First-principles data

YSi$_{3}$N$_{5}$ [P2$_{1}$2$_{1}$2$_{1}$], negative charge carriers (e⁻)
functional: r2SCAN with spin–orbit coupling
peak thermoelectric power factor per relaxation time at 900 K: 19 ×10¹⁰ W/(m K² s)

WNi$_{2}$Pt [Pnma]
functional: r2SCAN meta-GGA
principal EFG component V$_{zz}$ at the Pt site: -2.86 ×10²¹ V/m²
EFG asymmetry (Pt): 0.57

Ba$_{8}$Pd$_{4}$Pt [R$\bar{3}$m]
functional: r2SCAN meta-GGA
principal EFG component V$_{zz}$ at the Pt site: 3.14 ×10²¹ V/m²
EFG asymmetry (Pt): 0.00

HfW$_{2}$O$_{8}$ [P2$_{1}$3], antisite W on the Hf sublattice, growth conditions giving the lowest defect formation energy
functional: r2SCAN with HSE06 band edges
E$_{f}$(q = +2, E$_{F}$ = E$_{VBM}$): -4.98 eV
E$_{f}$(q = +1, E$_{F}$ = E$_{VBM}$): -1.96 eV
E$_{f}$(q = 0, E$_{F}$ = E$_{VBM}$): 1.68 eV
E$_{f}$(q = -1, E$_{F}$ = E$_{VBM}$): 5.98 eV
E$_{f}$(q = -2, E$_{F}$ = E$_{VBM}$): 12.05 eV

ordered Ba$_{0.5}$Sr$_{0.5}$Au [P4/mmm], 197Au Mössbauer spectrum
functional: r2SCAN meta-GGA
nuclear quadrupole splitting of Au: -0.04 mm/s
principal EFG component V$_{zz}$ at the Au site: -0.34 ×10²¹ V/m²
EFG asymmetry (Au): 0.00

chalcopyrite-type ZnSiP$_{2}$, Si self-interstitial, growth conditions giving the lowest defect formation energy
functional: r2SCAN with HSE06 band edges
E$_{f}$(q = +4, E$_{F}$ = E$_{VBM}$): 1.95 eV
E$_{f}$(q = +3, E$_{F}$ = E$_{VBM}$): 2.08 eV

Ti$_{2}$NiRuSb$_{2}$ [I$\bar{4}$2d]
functional: r2SCAN meta-GGA
h⁺ polaron eff. mass: 0.92 m₀

UOs4P12 [Im-3]
functional: r2SCAN meta-GGA
spin polarization at E$_{F}$: 86 %

Sr2Pt2In3 [C2/m]
functional: r2SCAN meta-GGA
principal EFG component V$_{zz}$ at the Pt site: 17.4 ×10²¹ V/m²
EFG asymmetry (Pt): 0.15

KIrCl4 [C2/c]
functional: r2SCAN+rVV10
principal EFG component V$_{zz}$ at the Ir site: 9.78 ×10²¹ V/m²
EFG asymmetry (Ir): 0.06
Ir quadrupolar coupling magnitude: 193 MHz
position of the highest-frequency peak in the iridium NQR spectrum: 96.5 MHz

Cu3VTe3S [R3m], Pm on Cu's site
functional: r2SCAN with HSE06 band edges
remark: further charges may be stable
number of unpaired electrons outside 4f shells in charge state 0: 2

FeRhAu [Cmcm]
functional: r2SCAN with spin–orbit coupling
anisotropy constant K: 1.19 MJ/m³
magnetic anisotropy energy (MAE): 0.33 meV per magnetic atom

Tl$_{2}$IrF$_{6}$ [I4/mmm]
functional: r2SCAN meta-GGA
Ir spin moment magnitude (with SOC): 0.08 μB

CsHgPaBr$_{6}$ [P$\bar{3}$1c]
functional: r2SCAN+rVV10
Hg quadrupolar coupling magnitude: 28.3 MHz
position of the highest-frequency peak in the mercury NQR spectrum: 14.1 MHz

La2MgSnO6 [P21/c], electrons
functional: r2SCAN with spin–orbit coupling
thermopower at 300 K for a doping level of 1e+21 cm⁻³: -7 uV/K

GdYZn$_{2}$As$_{2}$O$_{2}$ [P4mm]
functional: r2SCAN with spin–orbit coupling
anisotropy constant K: 0.12 MJ/m³
magnetic anisotropy energy (MAE): 0.10 meV per magnetic atom

Te$_{3}$SeO$_{8}$ [P$\bar{1}$], Cl dopant on an O site, 2i position, fractional coordinates 0.32, 0.36, 0.07
functional: r2SCAN+rVV10 with HSE06 band edges
remark: further charges may be stable
classical nonradiative hole-trapping barrier (defect charge 0 before capture): 0.15 eV

La(SO$_{4}$)Cl [P2$_{1}$/c], for T = 300 K
functional: r2SCAN meta-GGA
κ$_{L}$ ∥ a (within one 100 nm grain): 1.0 W/(m K)
lattice thermal conductivity along the b axis within a single 100 nm grain: 0.93 W/(m K)
lattice contribution to the thermal conductivity along c within one grain of size 100 nm: 0.86 W/(m K)

Bi$_{2}$SiO$_{5}$(110) (Cmc2$_{1}$) contacted by Re(10$\bar{1}$0) (P6$_{3}$/mmc)
functional: r2SCAN+rVV10 with HSE06 band edges
remark: this method failed a lab check: a barrier's change between two metals on one substrate
n-type Schottky barrier height: 1.06 eV

Tl$_{2}$PuS$_{2}$Cl$_{2}$ [Cmcm]
functional: r2SCAN+rVV10
magnetic polarization J: 0.23 T

Y4Ir2Zn [R-3m]
functional: r2SCAN meta-GGA
principal EFG component V$_{zz}$ at the Ir site: 0.14 ×10²¹ V/m²
EFG asymmetry (Ir): 0.00
Ir quadrupolar coupling magnitude: 2.84 MHz
position of the highest-frequency peak in the iridium NQR spectrum: 1.42 MHz

In$_{2}$SnO$_{5}$ [Cmcm], vacant Sn site
functional: r2SCAN with HSE06 band edges
number of unpaired electrons per defect of charge +4: 2
number of unpaired electrons per defect of charge +2: 2

Bi(SO$_{4}$)F [C2/m], hole-type charge carriers
functional: HSE06 with spin–orbit coupling
thermopower at 300 K for a doping level of 1e+18 cm⁻³: 649 uV/K
thermopower at 300 K for a doping level of 1e+19 cm⁻³: 451 uV/K
thermopower at 300 K for a doping level of 1e+20 cm⁻³: 255 uV/K
thermopower at 300 K for a doping level of 1e+21 cm⁻³: 79 uV/K

Y$_{3}$AlO$_{6}$ [Cmc2$_{1}$], Al self-interstitial
functional: r2SCAN with HSE06 band edges
remark: further charges may be stable
FWHM at 300 K of the luminescence from hole capture by a centre of charge +1: 0.75 eV

amorphous Si4O5N2, Cl on N's site, mean over sites
functional: HSE06 hybrid DFT
remark: this method missed its lab check in oxides; a learned potential made the glass; HSE06 spreads holes too much in silica; only 3 of 6 sites gave a value
vertical level position in the gap measured from E$_{V}$, charge change +2 to +1: 4.30 eV
E$_{C}$ − E$_{t}$, vertical transition +2 → +1: 1.16 eV

HfTaMn [Imma]
functional: r2SCAN meta-GGA
mean spins by Hirshfeld partitioning (Mn): 1.94 μB

BaTa$_{2}$O$_{6}$ [P$\bar{3}$1m], La dopant on a Ba site, growth conditions giving the lowest defect formation energy
functional: r2SCAN with HSE06 band edges
E$_{f}$(q = +1, E$_{F}$ = E$_{VBM}$): -3.42 eV
E$_{f}$(q = 0, E$_{F}$ = E$_{VBM}$): 1.17 eV
E$_{f}$(q = -1, E$_{F}$ = E$_{VBM}$): 6.22 eV

La$_{6}$SnO$_{12}$ [P$\bar{1}$]
functional: r2SCAN meta-GGA
DOS at E$_{F}$: 0.20 per eV per atom

Cs$_{2}$Au$_{2}$Se$_{3}$ [C2/c], 197Au Mössbauer spectrum
functional: r2SCAN+rVV10
nuclear quadrupole splitting of Au: -5.42 mm/s
principal EFG component V$_{zz}$ at the Au site: -51.1 ×10²¹ V/m²
EFG asymmetry (Au): 0.07

Y$_{2}$Bi [P4/nmm]
functional: r2SCAN meta-GGA
Curie temperature: 86 K
magnetic ordering temperature in the mean-field approximation: 181 K
asymptotic Curie temperature: 181 K

HfSnSi$_{2}$O$_{7}$ [C2], vanadium dopant on a Hf site
functional: r2SCAN with HSE06 band edges
(2-/3-) defect level above the top of the valence band: 3.40 eV
(2-/3-) defect level below the bottom of the conduction band: 0.76 eV

glassy O$_{0.5714}$Al$_{0.2857}$Mg$_{0.1429}$, Cr dopant on a Mg site, averaged over sites
functional: r2SCAN meta-GGA
remark: the same calculation in HSE06 failed its lab check; a learned potential made the glass
(3+/2+) defect level above the top of the valence band: -0.60 eV
(2+/+) defect level above the top of the valence band: 0.49 eV
(+/0) defect level above the top of the valence band: 2.29 eV
(0/-) defect level above the top of the valence band: 4.26 eV
(3+/+) defect level above the top of the valence band: -0.05 eV